Calculated properties

Co2PdNi9 (P4/mmm) by r2SCAN meta-GGA -> formation energy from the elements 0.01 eV per atom
ZrPt3SSe7 (Cm) by r2SCAN+rVV10 -> formation energy from the elements -0.70 eV per atom